Simulation summary

Compound & Space group & Method & Result \\
\hline
RuTa$_2$KSe$_3$ & P2$_1$/m, no. 11 & r²SCAN & ω$_p$ (E ∥ a) 0.28 eV; unscreened plasma frequency along b 2.93 eV; c-axis plasma frequency 0.29 eV; ratio of the largest to the intermediate plasma frequency (r2SCAN) 9.8 \\
ordered Hg$_{0.25}$Zn$_{0.75}$SiAs$_2$ & P$\bar{4}$, no. 81 & r2SCANh & magnetization M 0.0 μB per atom \\